Calculated properties

Calculations on the scandium iron germanide ScFe6Ge6 (Cmcm, #63) with DFT (r2SCAN) yield a Sc 3d partial density of states at the Fermi level per eV per Sc atom of 0.70, a Fe 3d partial density of states at the Fermi level per eV per Fe atom of 0.48, a Ge 4s partial density of states at the Fermi level per eV per Ge atom of 0.034 and a Ge 4p partial density of states at the Fermi level per eV per Ge atom of 0.15. With r2SCAN+rVV10, we obtain for ScGeTe3 (P21/m, #11) a Sc 3d partial density of states at the Fermi level per eV per Sc atom of 0.23, a Ge 4s partial density of states at the Fermi level per eV per Ge atom of 0.28, a Ge 4p partial density of states at the Fermi level per eV per Ge atom of 0.091, a Te 5s partial density of states at the Fermi level per eV per Te atom of 0.011 and a Te 5p partial density of states at the Fermi level per eV per Te atom of 0.57. With DFT (r2SCAN), we obtain for intermetallic Pt5Ga3 (Pbam, #55) a Pt 5d partial density of states at the Fermi level per eV per Pt atom of 0.26, a Ga 4s partial density of states at the Fermi level per eV per Ga atom of 0.037 and a Ga 4p partial density of states at the Fermi level per eV per Ga atom of 0.21. Calculations on Sr2IrCuIn4 (Amm2) with DFT (r2SCAN) yield a Sr 4d partial density of states at the Fermi level per eV per Sr atom of 0.39, an Ir 5d partial density of states at the Fermi level per eV per Ir atom of 0.54, a Cu 3d partial density of states at the Fermi level per eV per Cu atom of 0.069, an In 5s partial density of states at the Fermi level per eV per In atom of 0.054 and an In 5p partial density of states at the Fermi level per eV per In atom of 0.43. Calculations on intermetallic LiFePt6 (Fm-3m, #225) with DFT (r2SCAN) yield a Fe 3d partial density of states at the Fermi level per eV per Fe atom of 0.46 and a Pt 5d partial density of states at the Fermi level per eV per Pt atom of 0.71. Calculations on L21 LuCu2In with DFT (r2SCAN) yield a Lu 5d partial density of states at the Fermi level per eV per Lu atom of 0.67, a Lu 4f partial density of states at the Fermi level per eV per Lu atom of 0.002, a Cu 3d partial density of states at the Fermi level per eV per Cu atom of 0.082, an In 5s partial density of states at the Fermi level per eV per In atom of 0.017 and an In 5p partial density of states at the Fermi level per eV per In atom of 0.28. With DFT (r2SCAN), we obtain for VMo11 (Immm) a V 3d partial density of states at the Fermi level per eV per V atom of 0.56 and a Mo 4d partial density of states at the Fermi level per eV per Mo atom of 0.43. Calculations on the titanium gold arsenide Ti6AuAs2 (P-62m, #189) with DFT (r2SCAN) yield a Ti 3d partial density of states at the Fermi level per eV per Ti atom of 0.86, an Au 5d partial density of states at the Fermi level per eV per Au atom of 0.12, an As 4s partial density of states at the Fermi level per eV per As atom of 0.004 and an As 4p partial density of states at the Fermi level per eV per As atom of 0.049. With DFT (r2SCAN), we obtain for intermetallic Ta4NbMn5 (P4/mmm, #123) a Ta 5d partial density of states at the Fermi level per eV per Ta atom of 0.13, a Nb 4d partial density of states at the Fermi level per eV per Nb atom of 0.16 and a Mn 3d partial density of states at the Fermi level per eV per Mn atom of 0.22. Calculations on intermetallic NiRhPd (Cm, #8) with DFT (r2SCAN) yield a Ni 3d partial density of states at the Fermi level per eV per Ni atom of 1.16, a Rh 4d partial density of states at the Fermi level per eV per Rh atom of 1.10 and a Pd 4d partial density of states at the Fermi level per eV per Pd atom of 0.63. Calculations on HfVMn4 (R3m) with DFT (r2SCAN) yield a Hf 5d partial density of states at the Fermi level per eV per Hf atom of 0.66, a V 3d partial density of states at the Fermi level per eV per V atom of 0.81 and a Mn 3d partial density of states at the Fermi level per eV per Mn atom of 0.58. With DFT (r2SCAN), we obtain for intermetallic Y3Cu2In3 (P-62m, #189) an Y 4d partial density of states at the Fermi level per eV per Y atom of 0.75, a Cu 3d partial density of states at the Fermi level per eV per Cu atom of 0.084, an In 5s partial density of states at the Fermi level per eV per In atom of 0.031 and an In 5p partial density of states at the Fermi level per eV per In atom of 0.37.